## anticotunnite Mg$_{2}$Ge
r²SCAN results
interband contribution to ε$_{2}$ at 3 eV: 31
interband contribution to ε$_{2}$ at 5 eV: 5.6

## Al$_{4}$AuPt$_{3}$Y$_{2}$ (space group No. 115)
r²SCAN results
interband contribution to ε$_{2}$ at 3 eV: 5.0
interband contribution to ε$_{2}$ at 5 eV: 7.5

## Pd4Ga (space group Fdd2)
r²SCAN results
interband contribution to ε$_{2}$ at 0.5 eV: 86
interband contribution to ε$_{2}$ at 0.75 eV: 57
interband contribution to ε$_{2}$ at 1 eV: 41
interband contribution to ε$_{2}$ at 1.25 eV: 33
interband contribution to ε$_{2}$ at 1.5 eV: 28
interband contribution to ε$_{2}$ at 2 eV: 21

## CoFeLaC$_{2}$ (space group No. 119)
r²SCAN results
interband contribution to ε$_{2}$ at 0.5 eV: 27
interband contribution to ε$_{2}$ at 0.75 eV: 29
interband contribution to ε$_{2}$ at 1 eV: 32
interband contribution to ε$_{2}$ at 1.25 eV: 29
interband contribution to ε$_{2}$ at 1.5 eV: 20
interband contribution to ε$_{2}$ at 2 eV: 19

## CuRhHf$_{2}$ (space group No. 123)
r²SCAN results
interband contribution to ε$_{2}$ at 0.5 eV: 46
interband contribution to ε$_{2}$ at 0.75 eV: 26
interband contribution to ε$_{2}$ at 1 eV: 27
interband contribution to ε$_{2}$ at 1.25 eV: 23
interband contribution to ε$_{2}$ at 1.5 eV: 24
interband contribution to ε$_{2}$ at 2 eV: 13

## GaWMn$_{2}$ (space group No. 225)
r²SCAN results
interband contribution to ε$_{2}$ at 3 eV: 20
interband contribution to ε$_{2}$ at 5 eV: 14

## NbTaLaGe$_{2}$ (space group No. 119)
r²SCAN results
interband contribution to ε$_{2}$ at 3 eV: 17
interband contribution to ε$_{2}$ at 5 eV: 9.0

## AuRh$_{6}$Hf$_{5}$ (space group No. 71)
r²SCAN results
interband contribution to ε$_{2}$ at 3 eV: 14
interband contribution to ε$_{2}$ at 5 eV: 14